Relaxed structures from a DFT study of an O vacancy near the interface of orthorhombic HfO2(100) on amorphous Al2O3

They can include metastable forms and reference structures, such as a clean host or a free molecule. Learned potentials proposed many of the starting structures, and made any amorphous part.

A periodic cell (Al54Hf50O180, charge +2), relaxed in HSE06:
284
Lattice="11.2608 0 0 0.0512 11.2991 0 0 0 24.4026" pbc="T T T"
O 6.204 1.585 0.038
O 7.126 3.941 0.005
O 3.632 8.154 0.097
O 7.452 8.739 0.149
O 4.514 10.758 0.108
O 1.421 3.386 0.197
O 4.718 4.479 0.248
O 8.608 6.115 0.158
O 10.071 10.056 0.372
O 9.032 2.2 0.542
O 11.115 6.456 0.539
O 1.832 10.955 0.535
Hf 6.495 11.021 0.823
Hf 4.169 6.374 1.027
Hf 1.951 1.636 1.134
Hf 8.864 4.243 1.117
Hf 11.067 8.334 1.198
Hf 5.566 3.009 1.439
Hf 1.078 5.076 1.398
Hf 3.241 9.684 1.422
Hf 9.879 0.622 1.544
Hf 7.551 7.208 1.497
O 3.795 1.792 1.948
O 8.186 10.896 1.961
O 10.639 4.045 2.102
O 1.534 8.606 2.083
O 5.918 6.201 2.252
O 9.442 7.926 2.403
O 5.144 10.161 2.436
O 0.466 1.167 2.502
O 7.301 3.422 2.541
O 2.817 5.685 2.516
O 6.147 1.179 2.587
O 3.851 8.002 2.721
O 1.707 3.383 2.828
O 8.373 5.645 2.778
O 10.575 10.254 2.855
O 0.424 6.401 3.124
O 7.121 8.505 3.13
O 2.697 10.954 3.111
O 9.406 1.776 3.236
O 4.883 3.914 3.217
Hf 4.519 0.441 3.552
Hf 8.798 9.634 3.681
Hf 11.143 2.879 3.765
Hf 6.61 5.095 3.833
Hf 2.108 7.474 3.779
Hf 7.555 1.834 4.049
Hf 3.085 4.285 4.05
Hf 9.88 6.344 4.076
Hf 5.353 8.517 4.095
Hf 0.823 10.893 4.106
O 7.668 11.079 4.617
O 10.097 4.324 4.726
O 5.409 6.518 4.709
O 1.015 8.897 4.697
O 2.373 5.866 5.118
O 9.211 8.084 5.071
O 4.72 10.288 5.054
O 0.159 1.316 5.171
O 5.641 1.316 5.228
O 6.925 3.519 5.167
O 8.088 5.788 5.348
O 1.603 3.404 5.387
O 3.564 8.069 5.378
O 10.34 10.349 5.411
O 2.22 11.189 5.749
O 8.761 2.011 5.825
O 4.301 4.255 5.785
O 11.101 6.569 5.823
O 6.605 8.802 5.814
Hf 6.446 10.849 6.342
Hf 8.706 4.058 6.413
Hf 4.206 6.327 6.429
Hf 10.944 8.608 6.402
Hf 1.822 1.744 6.603
Hf 9.859 0.59 6.737
Hf 5.464 2.871 6.723
Hf 0.936 5.087 6.716
Hf 7.744 7.372 6.713
Hf 3.227 9.654 6.707
O 3.74 1.744 7.203
O 6.056 6.212 7.243
O 10.548 3.899 7.281
O 1.514 8.59 7.302
O 8.239 10.745 7.287
O 2.71 5.605 7.681
O 5 10.163 7.736
O 0.379 1.068 7.787
O 7.233 3.4 7.754
O 9.495 7.907 7.754
O 6.094 1.137 7.954
O 8.43 5.622 7.957
O 3.868 7.902 7.969
O 10.573 10.141 8.015
O 1.554 3.345 8.093
O 0.383 6.229 8.418
O 7.143 8.449 8.444
O 2.645 10.824 8.429
O 9.328 1.747 8.479
O 4.877 3.961 8.451
Hf 4.36 0.557 9.012
Hf 6.603 5.12 8.998
Hf 2.103 7.334 8.986
Hf 11.008 2.833 9.094
Hf 8.792 9.653 9.075
Hf 0.798 10.733 9.322
Hf 7.537 1.829 9.423
Hf 3.088 3.978 9.374
Hf 9.845 6.358 9.354
Hf 5.359 8.514 9.391
O 5.334 6.481 9.805
O 3.158 1.93 9.888
O 0.92 8.732 9.907
O 7.662 11.107 9.945
O 10.002 4.336 9.985
O 2.423 5.71 10.216
O 0.163 1.175 10.31
O 6.949 3.572 10.351
O 9.248 8.078 10.401
O 4.707 10.295 10.44
O 8.017 5.85 10.511
O 3.501 8.019 10.62
O 10.255 10.366 10.607
O 5.69 1.325 10.67
O 1.287 3.45 10.728
O 6.725 8.847 10.981
O 8.834 2.019 11.138
O 4.311 4.21 11.193
O 11.055 6.567 11.167
O 2.079 10.867 11.151
Hf 1.854 1.545 11.507
Hf 8.567 4.139 11.645
Hf 4.067 6.251 11.601
Hf 10.997 8.696 11.644
Hf 6.465 10.806 11.681
Hf 0.781 5.018 11.912
Hf 7.825 7.378 11.947
Hf 3.357 9.494 12.089
Hf 9.952 0.604 12.164
Hf 5.309 2.728 12.203
O 5.867 6.782 12.317
O 10.379 4.075 12.643
O 3.39 1.953 12.719
O 2.356 5.89 12.709
O 8.373 10.623 12.663
O 1.48 8.491 12.757
O 0.39 1.612 12.915
O 7.081 3.376 12.951
O 8.281 5.679 13.073
O 9.631 8.046 13.103
O 5.171 9.783 13.116
O 11.047 10.301 13.082
O 6.088 0.925 13.176
O 3.792 7.682 13.381
O 7.343 8.218 13.807
O 9.38 1.929 13.891
Al 10.918 2.943 13.936
O 1.352 3.851 13.871
Al 5.591 7.743 13.868
O 2.84 10.404 13.862
Al 2.097 7.127 14.022
O 4.4 3.767 14.088
Al 8.629 9.473 14.054
Al 2.872 2.874 14.151
Al 1.173 9.882 14.175
Al 7.888 2.715 14.354
O 0.313 6.332 14.419
Al 7.656 5.722 14.726
Al 10.15 7.333 14.716
Al 6.366 0.347 14.811
O 5.902 6.052 14.77
Al 4.179 9.923 14.978
Al 4.457 5.129 15.171
O 7.747 10.527 15.231
O 2.748 5.783 15.324
O 1.569 8.39 15.26
O 8.062 4.126 15.407
Al 0.967 4.934 15.381
O 5.227 8.497 15.445
O 9.996 9.028 15.367
O 6.942 1.829 15.488
O 2.328 2.106 15.53
O 10.767 3.84 15.566
O 0.762 10.949 15.608
O 8.898 6.577 15.708
O 5.033 11.291 15.767
Al 1.661 0.898 16.493
O 3.202 9.928 16.494
Al 9.343 3.978 16.643
Al 10.965 9.938 16.564
O 4.429 4.852 16.922
Al 6.089 8.115 16.949
Al 2.198 8.613 16.918
Al 8.172 10.275 16.927
Al 7.291 1.997 17.181
O 1.158 5.22 17.198
O 9.039 2.326 17.268
O 7.823 8.6 17.285
Al 2.914 5.641 17.449
O 6.626 6.435 17.39
O 9.769 10.868 17.427
Al 4.328 10.966 17.459
Al 8.528 6.866 17.633
O 7.259 0.303 17.733
O 0.477 1.385 17.735
O 3.089 7.363 17.734
O 2.802 0.667 17.843
O 0.715 9.149 17.785
Al 5.914 4.85 17.888
O 5.32 9.388 17.867
O 6.416 3.202 17.961
O 8.957 5.069 17.972
Al 10.076 1.204 18.192
O 10.287 7.141 18.242
Al 0.219 5.843 18.576
O 5.034 0.23 19.018
Al 1.649 1.108 19.154
O 3.1 5.344 19.272
Al 0.05 8.324 19.279
Al 6.89 0.102 19.448
O 1.217 6.993 19.468
O 5.821 4.96 19.649
Al 4.982 9.242 19.557
O 1.668 2.856 19.728
O 7.947 6.801 19.705
Al 3.057 7.241 19.714
O 10.157 2.11 19.762
O 10.81 4.735 19.769
O 4.969 7.498 19.841
O 3.208 9.198 19.813
Al 9.005 5.135 19.93
O 8.739 0.179 20.018
O 0.543 11.159 19.958
O 9.8 8.883 20.131
Al 3.047 3.884 20.216
O 4.434 2.829 20.272
O 8.087 3.698 20.3
Al 6.271 6.471 20.32
O 6.442 9.95 20.319
Al 4.437 1.083 20.421
O 6.775 1.62 20.358
Al 0.085 3.202 20.402
Al 6.245 3.378 20.377
O 2.752 0.58 20.52
Al 8.566 1.976 20.622
Al 10.228 10.568 20.639
Al 2.055 10.229 20.727
O 0.831 8.928 20.964
Al 8.866 7.679 21.101
O 9.287 5.994 21.554
O 3.037 7.159 21.787
O 5.015 0.303 21.94
O 2.53 4.279 21.928
O 0.232 2.756 22.118
O 6.39 6.27 22.062
O 7.742 8.694 22.051
Al 6.338 10.257 22.051
O 6.165 3.547 22.219
O 8.703 2.082 22.402
O 0.483 6.335 22.444
Al 0.297 8.091 22.391
O 2.781 10.087 22.414
O 10.277 10.546 22.395
O 5.293 8.892 22.548
Al 2.145 5.886 22.623
Al 3.592 8.537 22.761
Al 1.807 2.974 22.913
O 9.856 7.973 22.924
Al 3.671 0.153 23.085
Al 6.572 7.776 23.101
Al 7.199 2.51 23.273
Al 10.033 6.004 23.264
O 7.45 10.86 23.332
O 2.773 1.615 23.44
Al 10.161 2.474 23.412
Al 6.05 4.981 23.363
Al 8.861 9.563 23.363
O 10.039 4.234 23.781
O 0.847 8.913 23.822
Al 0.286 10.654 23.779
O 11.149 1.103 24.217
O 5.928 6.671 24.326
O 2.451 5.816 24.358

A periodic cell (Al54Hf50O180, charge +1, net moment 1 μB), relaxed in HSE06:
284
Lattice="11.2608 0 0 0.0512 11.2991 0 0 0 24.4026" pbc="T T T"
O 7.11 3.949 0.02
O 6.196 1.592 0.069
O 3.62 8.16 0.11
O 7.476 8.701 0.13
O 4.504 10.748 0.1
O 1.402 3.396 0.177
O 4.699 4.48 0.24
O 8.602 6.106 0.16
O 10.059 10.053 0.374
O 8.999 2.193 0.521
O 11.106 6.461 0.536
O 1.826 10.957 0.534
Hf 6.442 11.051 0.887
Hf 4.153 6.376 1.042
Hf 1.926 1.65 1.128
Hf 8.85 4.241 1.127
Hf 11.068 8.334 1.21
Hf 5.546 3.028 1.448
Hf 1.076 5.071 1.407
Hf 3.248 9.7 1.45
Hf 9.861 0.622 1.543
Hf 7.541 7.2 1.497
O 3.784 1.802 1.871
O 8.165 10.905 1.967
O 10.623 4.042 2.09
O 1.543 8.584 2.079
O 5.917 6.17 2.234
O 9.437 7.916 2.407
O 0.446 1.157 2.489
O 7.306 3.414 2.543
O 2.819 5.643 2.52
O 5.097 10.202 2.465
O 6.093 1.198 2.643
O 3.862 7.984 2.718
O 1.67 3.375 2.794
O 8.361 5.648 2.78
O 10.564 10.243 2.847
O 0.419 6.378 3.122
O 7.101 8.518 3.113
O 2.675 10.931 3.129
O 9.396 1.767 3.228
O 4.895 3.914 3.225
Hf 4.422 0.573 3.645
Hf 8.791 9.628 3.682
Hf 11.132 2.879 3.76
Hf 6.599 5.105 3.839
Hf 2.118 7.432 3.775
Hf 7.551 1.834 4.057
Hf 3.082 4.164 4.074
Hf 9.871 6.34 4.071
Hf 5.334 8.584 4.089
Hf 0.824 10.874 4.099
O 7.692 11.073 4.626
O 10.038 4.315 4.695
O 5.432 6.557 4.701
O 0.982 8.85 4.669
O 0.159 1.303 5.141
O 2.401 5.835 5.114
O 9.2 8.081 5.071
O 4.696 10.338 5.087
O 6.924 3.526 5.169
O 5.717 1.305 5.285
O 1.461 3.473 5.388
O 8.083 5.798 5.353
O 3.558 8.083 5.364
O 10.34 10.34 5.41
O 8.781 2.016 5.826
O 4.307 4.268 5.812
O 11.092 6.558 5.818
O 6.599 8.818 5.809
O 2.135 11.102 5.806
Hf 8.712 4.064 6.402
Hf 4.211 6.334 6.401
Hf 10.959 8.602 6.387
Hf 6.469 10.857 6.355
Hf 1.875 1.76 6.496
Hf 9.9 0.598 6.721
Hf 5.467 2.864 6.719
Hf 0.956 5.102 6.711
Hf 7.741 7.381 6.705
Hf 3.245 9.652 6.723
O 3.753 1.708 7.227
O 6.056 6.217 7.243
O 10.547 3.928 7.284
O 1.524 8.563 7.296
O 8.264 10.759 7.296
O 0.431 1.091 7.745
O 7.241 3.399 7.748
O 2.725 5.624 7.687
O 9.501 7.916 7.747
O 5.031 10.161 7.762
O 6.111 1.139 7.977
O 8.429 5.632 7.958
O 3.884 7.906 7.968
O 10.599 10.15 8.008
O 1.588 3.354 8.057
O 0.392 6.24 8.433
O 7.156 8.458 8.447
O 9.359 1.746 8.477
O 4.887 3.952 8.462
O 2.679 10.78 8.468
Hf 4.373 0.56 9.017
Hf 6.607 5.122 8.99
Hf 2.115 7.341 8.982
Hf 11.043 2.841 9.056
Hf 8.814 9.66 9.06
Hf 9.85 6.358 9.343
Hf 0.82 10.743 9.303
Hf 7.56 1.83 9.41
Hf 3.094 3.984 9.361
Hf 5.369 8.524 9.387
O 5.345 6.486 9.808
O 3.176 1.938 9.897
O 0.932 8.743 9.908
O 10.018 4.333 9.98
O 7.679 11.107 9.95
O 2.434 5.713 10.219
O 0.185 1.182 10.288
O 6.968 3.57 10.342
O 9.259 8.082 10.396
O 8.026 5.851 10.511
O 4.72 10.298 10.463
O 3.511 8.025 10.624
O 10.268 10.374 10.602
O 5.707 1.327 10.673
O 1.298 3.456 10.707
O 6.731 8.847 10.99
O 8.842 2.017 11.143
O 4.325 4.216 11.199
O 11.062 6.574 11.17
O 2.089 10.873 11.164
Hf 1.865 1.55 11.496
Hf 8.582 4.137 11.633
Hf 4.078 6.254 11.6
Hf 11.008 8.701 11.634
Hf 6.481 10.808 11.678
Hf 0.792 5.023 11.895
Hf 7.835 7.378 11.941
Hf 3.37 9.5 12.089
Hf 9.963 0.604 12.153
Hf 5.317 2.727 12.193
O 5.877 6.782 12.322
O 10.393 4.081 12.637
O 3.397 1.957 12.719
O 2.36 5.893 12.708
O 8.385 10.626 12.666
O 1.489 8.494 12.759
O 0.396 1.618 12.903
O 7.087 3.376 12.944
O 8.293 5.678 13.07
O 9.639 8.049 13.099
O 5.184 9.779 13.136
O 11.055 10.302 13.082
O 6.093 0.923 13.174
O 3.8 7.683 13.387
O 7.355 8.214 13.809
O 9.391 1.932 13.889
Al 10.926 2.947 13.927
O 1.36 3.853 13.871
Al 5.601 7.749 13.868
O 2.85 10.404 13.867
Al 2.102 7.13 14.019
O 4.405 3.767 14.098
Al 8.638 9.471 14.05
Al 2.878 2.875 14.151
Al 1.182 9.88 14.17
Al 7.894 2.712 14.343
O 0.317 6.335 14.424
Al 7.661 5.718 14.719
Al 10.149 7.329 14.71
Al 6.37 0.339 14.805
O 5.908 6.051 14.774
Al 4.189 9.919 14.978
Al 4.46 5.132 15.174
O 7.751 10.52 15.23
O 2.751 5.786 15.325
O 1.574 8.391 15.261
O 8.068 4.122 15.4
Al 0.971 4.935 15.377
O 9.999 9.023 15.367
O 6.955 1.819 15.477
O 2.328 2.104 15.528
O 5.236 8.493 15.454
O 10.772 3.84 15.564
O 0.766 10.946 15.606
O 8.898 6.574 15.707
O 5.041 11.289 15.771
Al 1.656 0.9 16.49
O 3.213 9.921 16.496
Al 9.345 3.973 16.64
Al 10.969 9.933 16.561
O 4.428 4.857 16.926
Al 2.202 8.613 16.919
Al 8.174 10.27 16.926
Al 6.09 8.114 16.959
Al 7.294 1.991 17.17
O 1.159 5.22 17.197
O 9.042 2.32 17.265
O 7.824 8.597 17.289
O 6.625 6.434 17.399
O 9.771 10.861 17.423
Al 2.913 5.643 17.451
Al 4.329 10.967 17.461
Al 8.528 6.861 17.634
O 7.261 0.299 17.73
O 0.47 1.383 17.734
O 3.089 7.363 17.739
O 2.795 0.661 17.837
O 0.718 9.148 17.785
O 6.418 3.204 17.927
Al 5.914 4.846 17.89
O 5.324 9.389 17.882
O 8.962 5.066 17.968
Al 10.069 1.194 18.197
O 10.287 7.143 18.235
Al 0.215 5.843 18.571
O 5.034 0.257 19.006
Al 1.643 1.102 19.15
O 3.097 5.342 19.274
Al 0.046 8.324 19.279
Al 6.879 0.106 19.446
O 1.214 6.991 19.465
Al 4.981 9.229 19.571
O 1.665 2.853 19.724
O 5.823 4.949 19.652
O 7.95 6.796 19.707
Al 3.052 7.237 19.724
O 10.151 2.114 19.759
O 10.808 4.736 19.766
O 4.97 7.486 19.844
O 3.205 9.192 19.813
Al 9.003 5.136 19.936
O 8.738 0.181 20.005
O 0.534 11.157 19.956
O 9.793 8.881 20.126
Al 3.041 3.884 20.219
O 4.429 2.831 20.287
O 8.082 3.699 20.3
Al 6.275 6.462 20.323
O 6.42 9.969 20.331
Al 4.431 1.083 20.425
O 6.772 1.624 20.355
Al 0.08 3.202 20.397
Al 6.242 3.378 20.413
O 2.747 0.572 20.507
Al 8.561 1.977 20.621
Al 10.219 10.564 20.643
Al 2.051 10.224 20.728
O 0.824 8.925 20.961
Al 8.869 7.68 21.118
O 9.284 5.986 21.556
O 3.03 7.162 21.79
O 4.998 0.309 21.947
O 2.518 4.285 21.923
O 7.727 8.699 22.039
O 0.22 2.757 22.108
O 6.391 6.26 22.063
Al 6.319 10.264 22.073
O 6.173 3.534 22.24
O 8.698 2.074 22.397
O 0.475 6.335 22.44
Al 0.286 8.091 22.392
O 2.772 10.083 22.41
O 10.265 10.547 22.396
O 5.282 8.883 22.544
Al 2.136 5.89 22.63
Al 3.582 8.536 22.78
Al 1.794 2.978 22.904
O 9.841 7.972 22.901
Al 3.65 0.152 23.093
Al 6.567 7.772 23.1
Al 7.217 2.504 23.313
Al 10.027 5.998 23.273
O 2.746 1.612 23.417
Al 10.152 2.473 23.409
Al 6.037 4.98 23.376
Al 8.834 9.562 23.379
O 7.42 10.853 23.365
O 10.023 4.228 23.776
O 0.83 8.912 23.821
Al 0.274 10.654 23.786
O 11.133 1.105 24.214
O 5.908 6.673 24.321
O 2.439 5.823 24.36

A periodic cell (Al54Hf50O180), relaxed in HSE06:
284
Lattice="11.2608 0 0 0.0512 11.2991 0 0 0 24.4026" pbc="T T T"
O 7.095 3.956 0.039
O 6.181 1.596 0.097
O 3.609 8.16 0.114
O 7.488 8.674 0.116
O 4.488 10.749 0.095
O 1.385 3.402 0.166
O 4.682 4.477 0.237
O 8.597 6.099 0.166
O 10.047 10.051 0.375
O 8.958 2.187 0.496
O 11.098 6.467 0.528
O 1.817 10.963 0.534
Hf 6.397 11.067 0.947
Hf 1.906 1.662 1.129
Hf 8.836 4.24 1.137
Hf 4.134 6.374 1.052
Hf 11.066 8.334 1.22
Hf 1.074 5.07 1.414
Hf 9.842 0.623 1.546
Hf 5.527 3.036 1.461
Hf 7.529 7.196 1.501
Hf 3.254 9.706 1.465
O 3.763 1.816 1.851
O 8.146 10.913 1.973
O 10.608 4.037 2.082
O 1.545 8.574 2.078
O 5.909 6.155 2.224
O 9.432 7.91 2.408
O 0.43 1.153 2.483
O 7.301 3.405 2.545
O 2.804 5.637 2.509
O 5.093 10.181 2.454
O 6.039 1.208 2.688
O 3.861 7.972 2.719
O 1.641 3.382 2.771
O 8.346 5.648 2.782
O 10.555 10.242 2.841
O 0.404 6.37 3.117
O 7.098 8.514 3.114
O 2.672 10.915 3.14
O 9.381 1.765 3.218
O 4.892 3.921 3.233
Hf 4.326 0.677 3.73
Hf 8.791 9.623 3.688
Hf 11.126 2.876 3.76
Hf 6.582 5.11 3.847
Hf 2.121 7.398 3.772
Hf 7.538 1.827 4.06
Hf 3.081 4.052 4.111
Hf 9.86 6.333 4.07
Hf 5.32 8.626 4.076
Hf 0.825 10.867 4.096
O 7.701 11.063 4.629
O 9.998 4.307 4.675
O 5.444 6.583 4.698
O 0.963 8.824 4.653
O 0.141 1.289 5.126
O 2.405 5.813 5.119
O 9.189 8.075 5.072
O 4.677 10.366 5.103
O 6.914 3.524 5.164
O 5.758 1.29 5.325
O 1.368 3.507 5.384
O 8.072 5.798 5.359
O 3.551 8.092 5.354
O 10.333 10.329 5.405
O 8.786 2.016 5.825
O 4.316 4.294 5.836
O 11.079 6.548 5.815
O 6.59 8.826 5.808
O 2.089 11.056 5.834
Hf 1.939 1.768 6.397
Hf 8.708 4.058 6.394
Hf 4.208 6.345 6.382
Hf 10.966 8.595 6.374
Hf 6.481 10.855 6.363
Hf 9.931 0.605 6.709
Hf 5.448 2.853 6.706
Hf 0.967 5.112 6.708
Hf 7.732 7.384 6.699
Hf 3.252 9.651 6.727
O 6.05 6.228 7.247
O 3.758 1.685 7.265
O 10.538 3.95 7.287
O 1.528 8.543 7.289
O 8.278 10.765 7.3
O 0.455 1.103 7.723
O 7.232 3.397 7.738
O 2.734 5.639 7.696
O 9.499 7.917 7.741
O 5.044 10.159 7.777
O 6.117 1.135 7.995
O 1.607 3.369 8.031
O 8.42 5.635 7.959
O 3.889 7.913 7.969
O 10.613 10.149 7.998
O 0.393 6.249 8.441
O 9.37 1.751 8.472
O 4.888 3.945 8.472
O 7.16 8.464 8.45
O 2.694 10.753 8.489
Hf 4.378 0.561 9.021
Hf 11.066 2.841 9.02
Hf 6.6 5.119 8.98
Hf 2.118 7.347 8.978
Hf 8.825 9.663 9.046
Hf 3.091 3.989 9.348
Hf 9.847 6.354 9.331
Hf 0.827 10.759 9.283
Hf 7.568 1.83 9.395
Hf 5.372 8.528 9.383
O 5.347 6.488 9.812
O 3.184 1.944 9.907
O 0.937 8.753 9.906
O 10.027 4.329 9.978
O 7.687 11.105 9.952
O 2.435 5.716 10.223
O 0.191 1.187 10.282
O 6.977 3.567 10.333
O 9.262 8.082 10.391
O 8.027 5.848 10.511
O 4.726 10.296 10.479
O 3.513 8.027 10.629
O 10.271 10.379 10.595
O 5.714 1.326 10.676
O 1.304 3.458 10.693
O 6.732 8.846 10.997
O 8.841 2.014 11.146
O 4.331 4.221 11.207
O 11.065 6.579 11.169
O 2.095 10.878 11.172
Hf 1.87 1.554 11.488
Hf 8.59 4.133 11.62
Hf 4.082 6.255 11.599
Hf 11.012 8.704 11.621
Hf 6.491 10.809 11.671
Hf 0.796 5.026 11.877
Hf 7.839 7.375 11.935
Hf 9.97 0.606 12.139
Hf 3.376 9.505 12.087
Hf 5.319 2.725 12.182
O 5.879 6.782 12.327
O 10.401 4.085 12.632
O 3.399 1.959 12.722
O 2.357 5.895 12.708
O 8.392 10.628 12.665
O 1.49 8.496 12.76
O 0.399 1.621 12.898
O 7.087 3.376 12.937
O 8.299 5.676 13.068
O 9.641 8.05 13.094
O 11.057 10.302 13.078
O 6.092 0.919 13.17
O 5.191 9.774 13.153
O 3.801 7.683 13.392
O 7.361 8.209 13.81
O 9.396 1.936 13.886
Al 10.928 2.95 13.92
O 1.362 3.854 13.873
Al 5.605 7.755 13.867
O 2.852 10.403 13.869
Al 2.101 7.132 14.016
Al 8.643 9.47 14.043
O 4.404 3.767 14.108
Al 2.879 2.875 14.152
Al 1.184 9.878 14.163
Al 7.895 2.71 14.333
O 0.315 6.338 14.429
Al 7.66 5.714 14.712
Al 10.142 7.325 14.703
Al 6.371 0.33 14.797
O 5.91 6.05 14.778
Al 4.194 9.915 14.975
Al 4.46 5.135 15.176
O 7.752 10.512 15.227
O 2.75 5.789 15.329
O 1.575 8.392 15.261
O 8.07 4.118 15.393
Al 0.97 4.936 15.374
O 9.998 9.018 15.365
O 6.963 1.808 15.466
O 2.327 2.101 15.527
O 5.239 8.488 15.461
O 10.772 3.84 15.563
O 0.765 10.942 15.603
O 8.894 6.571 15.705
O 5.045 11.285 15.772
Al 1.649 0.899 16.486
O 3.218 9.916 16.496
Al 9.343 3.968 16.636
Al 10.969 9.928 16.556
O 4.424 4.861 16.93
Al 2.202 8.613 16.918
Al 8.173 10.265 16.923
Al 6.088 8.112 16.967
Al 7.295 1.984 17.159
O 1.156 5.219 17.197
O 9.042 2.314 17.262
O 7.822 8.593 17.291
O 6.622 6.433 17.408
O 9.77 10.854 17.418
Al 2.909 5.645 17.451
Al 4.329 10.967 17.461
Al 8.526 6.856 17.633
O 7.261 0.295 17.726
O 0.462 1.378 17.732
O 3.087 7.364 17.741
O 2.786 0.654 17.832
O 0.717 9.147 17.784
O 6.417 3.206 17.892
Al 5.911 4.841 17.893
O 5.325 9.389 17.893
O 8.966 5.063 17.966
Al 10.062 1.186 18.202
O 10.284 7.145 18.231
Al 0.208 5.843 18.567
O 5.032 0.279 18.995
Al 1.636 1.098 19.147
O 3.094 5.341 19.274
Al 0.041 8.324 19.28
Al 6.869 0.111 19.442
O 1.208 6.99 19.461
Al 4.979 9.217 19.582
O 1.662 2.851 19.718
O 5.824 4.936 19.656
O 7.949 6.791 19.708
Al 3.046 7.234 19.731
O 10.147 2.117 19.755
O 10.806 4.738 19.765
O 4.969 7.476 19.845
O 3.203 9.188 19.814
Al 9 5.136 19.942
O 8.738 0.183 19.991
O 0.526 11.155 19.953
O 9.786 8.88 20.123
Al 3.036 3.883 20.221
O 6.769 1.627 20.349
O 4.425 2.833 20.303
O 8.078 3.7 20.301
Al 6.276 6.452 20.326
O 6.402 9.984 20.34
Al 4.425 1.083 20.426
Al 0.077 3.203 20.394
Al 6.239 3.377 20.449
O 2.742 0.567 20.497
Al 8.557 1.978 20.619
Al 10.211 10.562 20.645
Al 2.046 10.22 20.728
O 0.817 8.923 20.957
Al 8.867 7.68 21.131
O 9.278 5.981 21.56
O 3.022 7.165 21.786
O 4.982 0.312 21.95
O 2.506 4.29 21.916
O 7.712 8.699 22.03
O 0.212 2.758 22.102
O 6.386 6.249 22.063
Al 6.304 10.27 22.091
O 6.185 3.518 22.265
O 8.696 2.067 22.39
O 0.466 6.339 22.434
Al 0.275 8.095 22.394
O 2.764 10.082 22.406
O 10.258 10.55 22.396
O 5.272 8.877 22.541
Al 2.126 5.894 22.63
Al 3.573 8.536 22.791
Al 1.783 2.984 22.901
O 9.828 7.975 22.887
Al 3.633 0.155 23.098
Al 6.56 7.767 23.1
Al 10.021 5.996 23.284
O 2.728 1.615 23.403
Al 7.241 2.493 23.361
Al 10.144 2.474 23.405
Al 6.026 4.975 23.39
Al 8.812 9.563 23.391
O 7.4 10.848 23.385
O 10.008 4.223 23.773
O 0.818 8.916 23.82
Al 0.264 10.656 23.795
O 11.115 1.11 24.215
O 5.895 6.67 24.318
O 2.429 5.824 24.352
